[DFT (r2SCAN)] BaSrCa (Fmm2, No. 42): mass per unit volume = 2.64 g/cc
[DFT (r2SCAN)] RhAuZn2 (P4/mmm, No. 123) (remark: elastically unstable): mass per unit volume = 12.4 g/cc
[DFT (r2SCAN)] NiPd6Cu (P4/mmm, No. 123): mass per unit volume = 11.2 g/cc
[DFT (r2SCAN)] Co5Al2SiB2 (P4/mbm, No. 127): mass per unit volume = 6.78 g/cc
[r2SCAN+rVV10] Sr3Au (Cmcm, No. 63): mass per unit volume = 4.72 g/cc
[DFT (r2SCAN)] Zn2Sn3O8 (C2/m, No. 12) (remark: elastically unstable): mass per unit volume = 6.35 g/cc
[r2SCAN+U] quadruple perovskite CeCu3Fe4O12 (Im-3, No. 204): mass per unit volume = 6.12 g/cc
[r2SCAN+U] BaYCuCoO5 (P4/nmm, No. 129): mass per unit volume = 6.29 g/cc
[DFT (r2SCAN)] SrSeF (Immm, No. 71): mass per unit volume = 4.64 g/cc
[DFT (r2SCAN)] YPt2Si2 (I4/mmm, No. 139) (remark: elastically unstable): mass per unit volume = 10.4 g/cc
[r2SCAN+U] MgCr3O(PO4)3 (P21/m, No. 11): mass per unit volume = 3.49 g/cc
[r2SCAN+U] CsNiPO4·6H2O (F-43m) (remark: elastically unstable): mass per unit volume = 2.63 g/cc